Crystal; Case; Functional; Remark; Mean ICOHP of the intact back bonds to N, O before the modification (surface Ti bonded to 1 Cl of the added atoms) [eV]; Mean ICOHP of the intact back bonds to N, O after the modification (surface Ti bonded to 1 Cl of the added atoms) [eV]
TiN(111), with a full layer of O in the places of the next N, after adsorbing 9.7 Cl per nm²; lateral cell area of 0.93 nm²; r²SCAN+rVV10; "a rebuilt layer, which a real surface needn't reach; from a provisional projection"; -3.48; -4.00